Computed values

- Ca2CdWO6 [I4/m, No. 87], at 6 GPa: r2SCAN meta-GGA theoretical E$_{g}$^dir 3.198 eV
- trigonal KCaBiI$_{6}$ [P312], -0.8% biaxial strain in the (0001) plane: r2SCAN meta-GGA strain component in the direction normal to (0001) 1.048 %